* intermetallic LuZn$_2$ [#191]: PBEsol formation energy -0.37 eV per atom
* C$_{10}$H$_5$ClF$_2$As$_2$OS [#2]: rVV10 formation energy -0.18 eV per atom
* SnHgS2 [P3m1]: LDA (remark: doubtful: it includes the strain energy of another functional's geometry) formation energy -0.28 eV per atom
* hafnium molybdenum sulfide (HfMo$_2$S$_8$) [#12]: r²SCAN+rVV10 formation energy -0.69 eV per atom
* tin mercury selenide (Sn$_4$HgSe$_5$) [#87]: PBEsol formation energy -0.37 eV per atom
* UCu2Si2 [I4/mmm]: HSE06 (remark: doubtful: it includes the strain energy of another functional's geometry) formation energy -0.52 eV per atom
* intermetallic Zr$_3$Pt$_3$Al$_2$Ga [#38]: r2SCAN (remark: doubtful: it relaxed to a cell whose proportions differ from the given one's by over 8%) formation energy -1.13 eV per atom
* GdC$_2$ (gadolinium dicarbide) [#15]: rMS-RPBEl (remark: doubtful: it includes the strain energy of another functional's geometry) formation energy -0.23 eV per atom; vs experimental value: GdC2 (I4/mmm): formation enthalpy = -25 kcal/mol (298 K)